Simulation summary

With MEAM (force field), we obtain for Fe1 Mn2 Ni9 (Cmmm, No. 65) (+1% (001) biaxial strain) an energy difference ΔE with respect to the unstrained lattice of 1.481 meV per atom and an avg. in-plane stress (+ = tension) of 2.085 GPa.
With PET-OMat-S (machine-learned potential), we obtain for Ba1 Pb7 S12 Zn4 (Pm, No. 6) a lowest Γ-point phonon frequency excluding acoustic modes (imaginary reported as negative) of 14.26 cm⁻¹.
Calculations on Cd1 Mn1 S2 (Cm, No. 8) (-2.4% uniaxial strain parallel to [010]) with DFT-PBEsol yield a maximum local spin moment of 4.078 Bohr magnetons, an energy difference ΔE with respect to the unstrained lattice of 2.015 meV per atom and a uniaxial stress σ (positive in tension) of -1.174 GPa.
With DFT-PBE, we obtain for Ga1 Si3 Zr2 (C2/m, No. 12) an average nearest-neighbor distance at the 8-coordinate Ga site of 2.785 Å.